Calculated properties

Calculations on the trigonal Cd2ZnSeTe2(11-20) surface (P3m1, No. 156) (slab thickness = 8.8 Å) with r2SCAN meta-GGA yield a calculated VBM–CBM gap of 1.9 eV.